First-principles data

| Formula | Functional | Remark | Energy change upon incorporation by exchange with a surface atom [eV] |
|---|---|---|---|
| single Co adatom on the Cu_0.75Au_0.25 top layer of Cu(100) | r2SCAN+rVV10 | the added element's arrangement is assumed | -0.191 |
| a single Co adatom on Ta(110) with Sb in a quarter of its top layer | r2SCAN+rVV10 | the adatom is metastable, as it's lower once it enters or rearranges the surface; the adatom is partly embedded, or the surface buckles under it; functionals disagree on its spin; the added element's arrangement is assumed | -1.279 |
| single Ge atom adsorbed on Mg(0001) | r2SCAN+rVV10 | - | -0.419 |